Q: What does r2SCAN give for SrRuIrGe2 (space group I-4m2)?
A: The imaginary part of the dielectric constant due to interband transitions at 3 eV is 12 and the imaginary part of the dielectric constant due to interband transitions at 5 eV is 6.4.

Task: estimate the r2SCAN result for AgCuHg$_2$F$_8$ (space group No. 2).
Answer: Cu–F nearest-neighbor distance 1.88 Å, Ag–F nearest-neighbor distance 2.07 Å and Hg–F nearest-neighbor distance 2.23 Å

Task: estimate the r2SCAN+U result for MnGeF$_4$ (space group No. 15).
Answer: mass per unit volume 4.12 g cm⁻³

Q: What does r2SCAN+rVV10 give for USbS4 (space group P2/m)?
A: The cell volume per atom is 26 A^3/atom.

Task: estimate the r2SCAN result for YMg$_3$Ir (space group No. 11).
Answer: real relative permittivity (n² − k²) at 633 nm -7.5 and imaginary part of the dielectric constant at a wavelength of 633 nm 15

Q: What does HSE06 give for K$_2$TlNpCl$_6$ (space group No. 14)?
A: The theoretical E$_g$ is 3.7 eV.

Task: estimate the r2SCAN+rVV10 result for Dy5Sb3 (space group P63/mcm).
Answer: Dy 5d PDOS per atom integrated over occupied states 2.2, E$_F$-referenced center of mass of the occupied Dy 5d partial DOS -2.02 eV, Sb 5s PDOS per atom integrated over occupied states 1.5, E$_F$-referenced center of mass of the occupied Sb 5s partial DOS -9.97 eV, Sb 5p PDOS per atom integrated over occupied states 3.7 and E$_F$-referenced center of mass of the occupied Sb 5p partial DOS -3.24 eV

Q: What does r2SCAN+rVV10 give for Ba$_2$FeSbS$_5$ (space group No. 62)?
A: The average net Bader charge per Ba atom is 1.51 e, the average net Bader charge per Fe atom is 1.13 e, the average net Bader charge per Sb atom is 1.29 e and the average net Bader charge per S atom is -1.09 e.

Task: estimate the r2SCAN+rVV10 result for the 119Sn Mössbauer spectrum of Tl$_3$BiSn$_2$Te$_6$ (space group No. 12).
Answer: Sn Mössbauer isomer shift with respect to CaSnO$_3$ or SnO$_2$ 2.87 mm/s, quadrupole splitting (QS) at the Sn site -0.10 mm/s, EFG V$_{zz}$ (Sn) 1.17 ×10²¹ V/m² and asymmetry parameter η of the Sn EFG tensor 0.69

Q: What does r2SCAN+U give for Li$_8$Mn$_2$Pa$_2$O$_{11}$ (space group No. 1)?
A: The Li–O nearest-neighbor distance is 1.88 Å, the Mn–O nearest-neighbor distance is 2.05 Å and the Pa–O nearest-neighbor distance is 2.06 Å.

Q: What does r2SCAN+rVV10 give for YI$_2$F (space group No. 71)?
A: The Y 4d PDOS per atom integrated over occupied states is 1.4, the occupied Y 4d band centre relative to the VBM is -3.24 eV, the I 5p PDOS per atom integrated over occupied states is 5.3, the occupied I 5p band centre relative to the VBM is -1.39 eV, the F 2p PDOS per atom integrated over occupied states is 5.6 and the occupied F 2p band centre relative to the VBM is -5.01 eV.

Q: What does r2SCAN+rVV10 give for Nb(S$_2$)(P$_2$S$_6$) (space group No. 64)?
A: The elastic modulus c$_{44}$ is 6.5 GPa, the elastic modulus c$_{55}$ is 6.2 GPa and the elastic modulus c$_{66}$ is 27.7 GPa.

Task: estimate the r2SCAN result for MgRh$_4$Si$_6$ (space group No. 121).
Answer: bare conduction-electron plasma energy E$_p$ 3.16 eV, minimum principal-axis bare plasma energy ħω_p,min 1.81 eV, lowest plasmon excitation energy 20.46 eV, opaque-surface solar absorptance α$_{sol}$ 56 %, visible light transmittance of a 10 nm film 34 % and hyperbolic bandwidth 0.00 eV

Q: What does r2SCAN+rVV10 give for BaAg$_2$GaSe$_4$ (space group No. 23)?
A: The cell volume per atom is 25 A^3/atom.

Q: What does r2SCAN give for Nd$_2$O$_2$Te (space group No. 139)?
A: The m$_h$* (ab plane) is 0.37 m_0 and the m$_h$* (∥ c) is 2.8 m_0.

Q: What does r2SCAN give for Y5Cu2Sb (space group I4/mcm)?
A: The closest Cu–Cu contact distance is 2.90 Å, the Y–Cu nearest-neighbor distance is 2.91 Å and the Y–Sb nearest-neighbor distance is 3.24 Å.

Task: estimate the r2SCAN+U result for ordered Sr$_{0.5}$Ca$_{3.5}$Mn$_3$TiO$_{12}$ (space group No. 38).
Answer: Mn–O nearest-neighbor distance 1.87 Å, Ti–O nearest-neighbor distance 1.91 Å, Ca–O nearest-neighbor distance 2.31 Å and Sr–O nearest-neighbor distance 2.40 Å

Task: estimate the r2SCAN+rVV10 result for KYCu$_2$Sb$_2$ (space group No. 164).
Answer: abs. cross section per particle volume (small sphere in water, 400–700 nm) 13 μm²/μm³ and abs. cross section per particle volume (small sphere in water, 700–1350 nm) 1.8 μm²/μm³

Task: estimate the r2SCAN result for BaSr$_2$In (space group No. 71).
Answer: hyperbolic bandwidth 0.00 eV and mean imaginary part of the interband dielectric function from 800 to 2500 nm 23

Q: What does r2SCAN+rVV10 give for TiSe$_3$ (space group No. 11)?
A: The theoretical dE_g^dir/d ln V is -0.69 eV and the modulus of hydrostatic compression is 34.4 GPa.

Task: estimate the r2SCAN result for BiCu$_2$O$_4$ (space group No. 88).
Answer: EFG V$_{zz}$ (Bi) 2.49 ×10²¹ V/m², asymmetry parameter η of the Bi EFG tensor 0.54, absolute value of the nuclear quadrupole coupling constant of bismuth 25.5 MHz, max. NQR freq. (Bi) 4.14 MHz, EFG V$_{zz}$ (Cu) -9.14 ×10²¹ V/m² and asymmetry parameter η of the Cu EFG tensor 0.10

Task: estimate the r2SCAN result for Ag$_2$MnCr$_2$S$_6$ (space group No. 12).
Answer: average net Bader charge per Ag atom 0.41 e, average net Bader charge per Mn atom 1.37 e, average net Bader charge per Cr atom 1.41 e and average net Bader charge per S atom -0.84 e

Task: estimate the r2SCAN result for SrIr$_2$Ga$_3$ (space group No. 63).
Answer: elastic modulus c$_{44}$ 67.7 GPa, elastic modulus c$_{55}$ 49.4 GPa and elastic modulus c$_{66}$ 38.9 GPa

Q: What does r2SCAN give for Sc$_3$HfN$_4$ (space group No. 65)?
A: The density of states at the Fermi level with spin-orbit coupling is 0.15 per eV per atom and the SOC-corrected cohesive energy is 6.83 eV/atom.

Task: estimate the r2SCAN+rVV10 result for C11H14N2O (space group C2/c).
Answer: electron effective mass m* 3.20 m_0

Task: estimate the r2SCAN result for SrMg4Zn (space group Pmma).
Answer: absolute value of the nuclear quadrupole coupling constant of zinc 4.97 MHz and max. NQR freq. (Zn) 1.36 MHz

Task: estimate the r2SCAN result for V$_2$WCr$_2$ (space group No. 63).
Answer: formation enthalpy 0.0 eV/atom

Task: estimate the r2SCAN result for VCo$_2$Cu (space group No. 225).
Answer: cell volume per atom 11 A^3/atom

Q: What does r2SCAN give for Li$_5$TcO$_6$ (space group No. 12)?
A: The theoretical E$_g$ is 1.7 eV.

Task: estimate the r2SCAN result for MgIr$_4$Ga$_3$ (space group No. 166).
Answer: real relative permittivity (n² − k²) at 633 nm 2.6 and imaginary part of the dielectric constant at a wavelength of 633 nm 16

Q: What does r2SCAN give for ScCu2Zn10 (space group Fmmm)?
A: The absolute value of the nuclear quadrupole coupling constant of copper is 8.10 MHz and the max. NQR freq. (Cu) is 4.26 MHz.

Task: estimate the r2SCAN+U result for Ba$_4$Bi$_3$NiO$_{12}$ (space group No. 229).
Answer: absolute value of the nuclear quadrupole coupling constant of bismuth 235 MHz, max. NQR freq. (Bi) 39.2 MHz and EFG V$_{zz}$ (Ni) 0.00 ×10²¹ V/m²